Computed values

Crystal	Space group	Case	Method	Remark	Electron affinity (EA) [eV]	experimental value
SrCaOsH6	F-43m	(110) surface, 10.4 Å film	SCAN	-	1.80	-
Ruddlesden-Popper Sr2TiO4	I4/mmm	(001) surface, 18.8 Å film	PBEsol	-	2.09	-
galena (lead sulfide)	Fm-3m	(0 0 1) surface plane, 15.1-Å-thick slab	PBE	-	3.53	PbS (Fm-3m): electron affinity = 4.6 eV (300 K)
4H-Ge	P63/mmc	(0001) surface, 6.7 Å film, hydrogen-capped	PBE	-	4.08	-
rhombohedral NaCrSe2(11-20)	R-3m	7.6-Å-thick slab	PBE	-	4.09	-
SbBN2	R3m	(11-20) surface, 5.8 Å film	PBEsol	doubtful: the cells may differ in a second way, such as a distortion that only some of them made, so their differences needn't come from the stated change	3.09	-
monoclinic CaMgC4(0 1 0)	Cm	3.7-Å-thick slab	HSE06@PBE	-	2.93	-
rhombohedral zinc germanium nitride(11-20)	R3m	9.5-Å-thick slab	PBE+D3	-	4.82	-